r2SCAN+D3(BJ) gives RhAsSe (P2$_1$3, #198) (at 20 GPa) (remark: without LO-TO splitting) a highest-frequency Γ mode without LO–TO splitting of 333 cm-1.
HSE06 predicts that CaCo$_2$Si$_2$ (calcium cobalt silicide) (I4/mmm, #139) (+2% strain applied along the [110] axis) has a calculated E$_{gap}$ of 0.00 eV.
PBEsol predicts that PbSiTeO$_6$ (P312, #149) has a bulk elastic modulus of 121 GPa.
vdW-DF3-opt2 gives IrSnSe$_4$ (iridium tin selenide) (C2/m, #12) (under biaxial strain of +1.6% in the (100) plane) a D(E) averaged from about 0.2 eV below to about 0.2 eV above E$_F$ of 0.667 states/eV per atom.
PBEsol gives CsBiSTe (R3m, #160) (remark: doubtful) a m$_h$* (harmonic average over directions) of 0.622 m_e.
LDA gives Y$_3$C (yttrium carbide) (Immm, #71) a volume of 23.8 Å³/atom.
r2SCAN+SOC gives RbKSb2S4 (C2) (+0.8% biaxial strain in the (001) plane) a calculated E$_g$^dir of 1.923 eV.
PET-MAD-S 1.6+D3(BJ) (machine-learned potential) predicts that C2HgN2Te2 (P21/c) (remark: doubtful: it relaxed to a cell whose proportions differ from the given one's by over 8%; without LO-TO splitting) has a highest-frequency Γ mode without LO–TO splitting of 2163 cm-1.